Simulation summary

Compound; Space group; Case; Theory; Remark; Result
Si(100)-(2×1), with one H on each dimer atom, after 6.8 exchanges per nm² of H for F; -; one impact of a neutral 25 eV Ar atom, incident along the normal, aimed at a point 0.1 Å from the highest Si atom, on a line that passes 0.59 Å from F 1.5 Å above the top and 0.10 Å from Si at the top, slab at 0 K; r²SCAN+rVV10 on r²SCAN geometries; "not checked against measurements; one trajectory, not a mean"; net impact-induced energy change after slab relaxation, counting departed species at rest and taking the unimpacted slab plus free projectile as zero 3.21 eV
w-AlN; -; complex of lithium substituting for aluminum and oxygen substituting for nitrogen, charge +1, spin 1, about Cs symmetry, nucleus: N with 4 Al at 1.88 to 1.90 Å, 2.93 Å from the atom with the most spin, mean of 2 alike; PBEsol on HSE06 geometries; -; "¹⁴N Fermi contact hyperfine constant 0.79 MHz; axial part b of the ¹⁴N hyperfine interaction (A∥ = a_iso + 2b) 1.40 MHz; ¹⁴N nuclear quadrupole coupling constant 0.24 MHz; net spin within the atom's Voronoi cell 0.053 electrons"
clean Ag(100) surface after uptake of 0.8 F atoms/nm²; -; reaction F(g) → F(surface), 1.33 nm² cell; RPBE//r²SCAN+rVV10; r2SCAN+rVV10 missed its lab check; average reaction energy from zero to this coverage -3.31 eV
amorphous In-Ga-Zn-O (In:Ga:Zn = 2:1:2); -; "O atom (bonded to 1 In, 1 Ga and 2 Zn; to 1 In and 2 Zn without the defect; 3.44 Å from the defect) at interstitial H (charge +1; as a hydroxyl; nearest metals Zn at 2.3 Å, Ga at 2.5 Å, Zn at 2.5 Å, In at 2.7 Å and Ga at 2.9 Å)"; DFT (r2SCAN); "such values missed their lab check; a learned potential made the glass"; "¹⁷O C_Q 2.47 MHz; electric-field-gradient (EFG) asymmetry η 0.81"
bulk diffusion of Pt in Rh; -; -; DFT (r2SCAN); this method missed its lab check; Q_d, including any defect formation 3.60 eV
Si2H6* + F* → SiH3SiH2* + HF* step on Si-terminated MoSi2(112) (tetragonal phase) at 14.5 nm⁻² F precoverage; -; 1.24 nm² cell; r²SCAN+rVV10//rev-vdW-DF2; "the same calculation in rev-vdW-DF2 missed its lab check on clean surfaces' barriers; the surface itself rearranges; the layer rearranges into a lower form than its reference; the layer has a lower arrangement that the search missed; the barrier may be too high, as the path starts above the reactants' lowest state; the layer rearranges into a higher form than its reference, and a lower one may exist; may include a further rebuilding of the surface"; transition-state energy relative to the separately adsorbed reactants 2.90 eV
4H-SiC; P63mc; Mg on Si's site next to a vacancy of Si, on the quasi-cubic site of Si and the quasi-cubic site of Si, net spin 1 μB at charge -1 and 2 μB at charge -2, in a metastable form at charge -2; HISS; "the same atoms are lower as another defect; may be a broken-symmetry spin state; the spin is unsure; the pair isn't bound at some charges; from an extrapolated curve; such barriers missed their lab check, and real ones can be far lower"; classical hole trapping barrier from configuration-coordinate potential energy curves, defect charge -2 before capture 1.04 eV
Nb_4/GaAs(110) (clean surface); -; lowest heaped or upright form; r²SCAN+rVV10; -; "shortest Nb-Nb bond length in the cluster 2.46 angstrom; closest contact with a surface As atom 2.59 angstrom; total Bader charge of the cluster 2.50 e; net Hirshfeld spin moment of the cluster 1.6 μ_B; E_adh, frozen free-cluster reference (positive = bound) 9.97 eV"
hydroxylated m-ZrO2(-111) at a bridging OH coverage of 4.5 nm⁻²; -; "surface Zr atom (bonded to 6 O, and to N of the adsorbate; 1.5 Å below the adsorbate-free surface's top heavy atom) beside intact adsorbed trisilylamine, coverage 0.75 per nm²"; PBEsol ΔSCF on r²SCAN+rVV10 geometries; "its lab check passed, but had no case like this; less sure for a transition metal in a compound"; zirconium 3d5/2 core-electron binding energy shift (ΔCEBE) from the same level in the substrate -0.01 eV
In-Zn-O in the amorphous phase (In:Zn at. ratio 2:1); -; "Zn atom (neighbours O at 1.89, 2.00, 2.23 and 2.30 Å; H at 1.74 Å; nearest metal In at 3.11 Å; 1.74 Å from the defect) at an O vacancy holding one H (charge +1; as H on metal; the missing O was bonded to 4 In and 1 Zn; nearest metals Zn at 2.1 Å, In at 2.3 Å, In at 2.3 Å, In at 2.5 Å and In at 2.7 Å)"; HSE06 ΔSCF on r²SCAN geometries; "not checked against measurements; a learned potential made the glass; without the cell's charged background, about 0.2 eV higher per unit of positive charge"; Zn 2p core-level binding energy shift relative to the Zn average in the defect-free film 0.33 eV
reaction Hf(N(CH3)2)3(NH2)* → Hf(HN(CH3)2)(N(CH3)2)2(NH)* on Hf/N-terminated HfN(100); -; -; RPBE//rev-vdW-DF2; -; activation energy from the adsorbed reactant 1.46 eV
amorphous In-Ga-Zn-O (In:Ga:Zn = 2:3:1); -; O atom (bonded to 1 In and 2 Ga at 1.83 to 2.19 Å), defect-free, quenched sample 8; r²SCAN with semicore states; "such values missed their lab check; a learned potential made the glass"; ¹⁷O C_Q 5.23 MHz
HfZrO4; P-1; palladium substituting for hafnium, an ordered alloy, in the growth that favours it most, with chemical potentials relative to the elements of -0.08 eV for Pd and -9.21 eV for Hf; r²SCAN with HSE06 band edges; not checked against measurements; "formation energy at the VBM for charge state 0 2.01 eV; formation energy at the VBM for charge state -1 4.45 eV; formation energy at the VBM for charge state -2 6.99 eV; formation energy at the VBM for charge state -3 11.24 eV; formation energy at the VBM for charge state -4 16.11 eV; defect formation enthalpy with the Fermi energy at midgap 1.61 eV"
HfF4(-111); -; reaction Hf* + 4 F* + 3 Hhfac(g) → Hf vacancy + HfF(hfac)3(g) + 3 HF(g) at a top Hf atom (originally bonded to 6 F), 1.78 nm² cell; r²SCAN+rVV10; this method missed its lab check on which materials etch; ΔE_overall per atom removed 2.35 eV
aqueous cleavage of the Ge-O bond of Ge(GeH3)3-OGeH3 (a cluster model of germanium's native oxide) by acid hydrolysis with H3O⁺; -; 3 further explicit waters, etchant at 1 mol/L, associative path; PBE0-D3(BJ)/SMD//B3LYP-D4; "this method missed its lab check; no saddle was found, so a constrained structure stands in for it"; activation free energy from the separated reactants to the first transition state (Ge–O bond formation) at 25 °C 38.3 kJ/mol
α-cristobalite SiO2(101) bearing 2.4 OSiMe3 groups and 2.4 OH groups per nm²; -; reaction O-H* + AlMe3 → O-AlMe2* + CH4 (first ligand exchange), 1.63 nm² cell; r²SCAN+rVV10; -; "TS bond length of the new H-C bond 1.54 angstrom; TS bond length of the new Al-O bond 1.91 angstrom; saddle-point distance R(O···H) of the bond broken in the reaction 1.14 angstrom; saddle-point distance R(Al···C) of the bond broken in the reaction 2.09 angstrom; lower limit of the transition-state imaginary vibrational frequency 1025 cm^-1"